Computed values

orthorhombic K5 Rb1 S6 [Amm2, #38], (100) plane strained biaxially by -3%
functional: HSE06@PBE
calculated band gap: 2.48 eV

W3MoSe8 [Pmm2]
functional: PBE+D3(BJ)
hole effective mass (harmonic mean over directions): 0.866 m0